Simulation summary

DFT (PBEsol) predicts that MgAgAs-type GePtTi ((111)-plane biaxial strain: +0.5%) (remark: without LO-TO splitting) has a maximum zone-center phonon frequency (no LO-TO splitting) of 246 1/cm.

MACE-MPA-0 (machine-learned potential) predicts that MgO₄Zn₃ (Pm) has a mean atomic volume of 12.3 A^3/atom.

DFT (LDA) gives Al₄As₃Sb (R3m) a mean atomic volume of 23.8 A^3/atom.

vdW-DF-cx gives 3R-CuO₂Rh an orientationally averaged effective hole mass (harmonic average) of 2.056 mₑ.

DFT (PBE) predicts that Ba2PbSnO6 (Fm-3m) has a lowest q = 0 optical phonon frequency ν_opt (minus sign if imaginary) of -126.6 1/cm.

DFT (PBEsol) predicts that BaFe₂I₂P₂ (Immm) (+1% [100] uniaxial strain, lateral dimensions fixed) has a nearest-neighbor distance averaged over all atoms of 2.390 Å, a shortest P–X distance (X in the first shell) of 2.093 Å and a maximum distance from P to its first-shell neighbors of 2.093 Å.

PBE0@PBE predicts that Hf₂N₂O (Cm) has a computed lowest direct band-gap energy E_dir of 3.978 eV.

DFT (r2SCAN) gives As₂Cr₂Sr (I4/mmm) (remark: doubtful: it relaxed to a cell whose proportions differ from the given one's by over 8%) a magnetic moment per atom of 0.00 μ_B/atom.

PET-OMat-S (machine-learned potential) gives GeNi₂Pd₂Si₃ (Pm) ((001)-plane biaxial strain: +3%) an energy difference ΔE with respect to the unstrained lattice of 13.80 meV/atom and an average in-plane stress (tensile positive) of 5.101 GPa.

DFT (PBEsol) predicts that NbO₈Ti₃ (Immm) has an E_f of -3.03 eV/atom.

DFT (PBE) gives HfN₂W (P-6m2) a calculated density of 12.75 g/cm³, a nearest-neighbor distance averaged over all atoms of 2.109 Å, a cell length a of 3.653 Å, a unit-cell edge length c of 4.399 Å and a mean distance between the tungsten site and the 5 closest atoms of 2.145 Å.

DFT (r2SCAN) gives Mg₃S₈Zn₅ (Pm) ((100)-plane biaxial strain: -1%) an orientationally averaged effective hole mass (harmonic average) of 0.562 mₑ, an energy difference ΔE with respect to the unstrained lattice of 1.621 meV/atom and an average in-plane stress (tensile positive) of -1.195 GPa.

DFT (PBE) predicts that rutile MgF2 (P42/mnm) (+0.8% uniaxial strain along [110]) has an average transverse strain of -0.119 %.

DFT (r2SCAN) gives WMoN2 (P-3m1) (+1% biaxial strain in the (0001) plane) a computed band-gap energy of 0.00 eV.

PBE+D3(BJ) predicts that tetragonal AgI (P4/nmm) (+3% biaxial strain in the (001) plane, other dimensions held) has a lowest q = 0 optical phonon frequency ν_opt (minus sign if imaginary) of 15.71 1/cm.

DFT (PBEsol) predicts that Hf2ZrTiO8 (C222) (+3% biaxial strain in the (001) plane) has an energy difference ΔE with respect to the unstrained lattice of 13.24 meV/atom and an average in-plane stress (tensile positive) of 5.474 GPa.

r2SCAN+rVV10 predicts that FeO₄ (C2/c) has a mean atomic volume of 12.3 A^3/atom.

DFT (PBE) predicts that CGePb₂ (R3m) has a mean atomic volume of 25.9 A^3/atom.

DFT (r2SCAN) gives cubic AlLaO₃ (Pm-3m) (+2% biaxial strain parallel to (111), zero out-of-plane strain) an energy difference ΔE with respect to the unstrained lattice of 13.83 meV/atom and an average in-plane stress (tensile positive) of 9.734 GPa.

DFT (r2SCAN) predicts that Ge₂K₂MnO₆ (C222₁) has a largest on-site spin moment of 4.470 μ_B.

DFT (PBEsol) predicts that MnSiN2 (Cm) (-3% uniaxial strain along [001]) has a magnetic moment per atom of 0.00 μ_B/atom.

PET-OMat-S (machine-learned potential) gives FeNi₃Pt₄ (P4mm) a polycrystalline shear modulus in the Voigt-Reuss-Hill approximation of 83.72 GPa, an E_VRH of 213.6 GPa, a single-crystal elastic constant C11 of 234.6 GPa, a single-crystal elastic constant C12 of 126.9 GPa, a single-crystal elastic constant C13 of 118.3 GPa and a single-crystal elastic constant C33 of 230.6 GPa.

DFT (PBE) predicts that HfO₈Zr₃ (P-4m2) ((100)-plane biaxial strain: +2.25%) has a computed band-gap energy of 4.08 eV.

MACE-MPA-0 (machine-learned potential) predicts that rutile-type F₂V ((001)-plane biaxial strain: -0.5%) has a lowest q = 0 optical phonon frequency ν_opt (minus sign if imaginary) of 61.72 1/cm.